Computed values

## an O vacancy with added S near the interface of amorphous Al2O3 on amorphous InGaZnO4, 5.1 Å into the amorphous Al2O3 from interface 1
HSE06 results
remark: one site in one model; this method missed its lab check
(+2/0) charge transition level above the VBM of amorphous InGaZnO₄: 1.92 eV

## an O vacancy with added 2 H near the interface of amorphous SiO2 on amorphous InGaZnO4, 0.7 Å into the amorphous InGaZnO4 from interface 2
r2SCAN results
remark: one site in one model; one charge is only metastable; the same calculation in HSE06 missed its lab check
(+2/0) charge transition level above the VBM of amorphous InGaZnO₄: 2.19 eV

## near-interfacial V_O in an amorphous HfO₂/InGaZnO₄ bilayer, both layers amorphous, site with 2 Ga and 1 In neighbors in amorphous InGaZnO₄, 6.3 Å away from interface 1
r2SCAN results
remark: one site in one model; a metastable level in HSE06; the glass itself may hold the carrier; includes a wider rearrangement of the stack; not converged with the cell's size; the same calculation in HSE06 missed its lab check
(+1/0) charge transition level above the VBM of amorphous InGaZnO₄: 0.84 eV